Simulation summary

- Fe1 Mo1 Ti6 (I4/mmm, No. 139): PBEsol cell volume per atom 15.3 A^3/atom
- SrCaTe4 (P4/nbm): PET-OMAD-S (machine-learned potential) cell volume per atom 31.6 A^3/atom